First-principles data

Within r2SCAN+D3(BJ), a sheet of Na2ZrCl6 [R-3] (1 layer) is found to have a formation energy from the elements of -2.13 eV atom⁻¹.
Within DFT-HSE06, Mg2PdAu6 [C2/m] (remark: doubtful: it includes the strain energy of another functional's geometry) is found to have a formation energy from the elements of -0.42 eV atom⁻¹.